Simulation summary

DFT (PBE) predicts that NaLaVO$_{4}$ (space group I4mm) (+5.4% shear strain between [001] and [100]) has a net spin moment of 0.1 Bohr magnetons per atom. DFT-LDA predicts that ScGaO$_{3}$ (space group P6$_{3}$/mmc) has a computed E$_{g}$ of 2.7 eV. optB88-vdW predicts that titanium monosilicide (space group Cmmm) (+4.5% biaxial strain in the (001) plane) has a mean density of states in a window of roughly ±0.2 eV centred on E$_{F}$ of 0.672 states/eV per atom, an E(ε) − E(0) of 29.40 meV per atom and a mean in-plane stress (negative in compression) of 6.239 GPa. MACE-MPA-0 (machine-learned potential) gives MgHfSi$_{2}$O$_{7}$ (space group C2) (+3% uniaxial strain along [010]) a volume per atom of 12 Å3/atom.